r²SCAN+U predicts that Ba2YFe3O8 (space group P4/mmm) (at 600 kelvin) has a lattice thermal conductivity (a) of 3.0 W/(m K), a lattice thermal conductivity (b) of 3.0 W/(m K) and a lattice thermal conductivity (c) of 1.6 W/(m K).
r²SCAN+U+rVV10 gives V3As2O9 (space group P4bm) (at 600 kelvin) a lattice thermal conductivity of 3.7 W/(m K), an isotopically pure lattice thermal conductivity of 3.7 W/(m K), a lattice thermal conductivity in 100 nm grains of 2.8 W/(m K), a lattice thermal diffusivity of 1.2 mm²/s, an isochoric heat capacity of 3.08 MJ/(m³ K) and a heat capacity weighted anharmonic linewidth percent of frequency of 3.1.